Calculated properties

compound; case; method; net Bader charge of the adsorbate [e]; change in work function due to adsorption [eV]; maximum harmonic vibrational wavenumber of the adsorbate [cm^-1]
HI(ads) on Ru(0001) at a preadsorbed DMBD coverage of 1.3 nm⁻²; 1.59 nm² cell, dmbd: 2,3-dimethylbutadiene; rev-vdW-DF2; -0.02; -0.14; 1361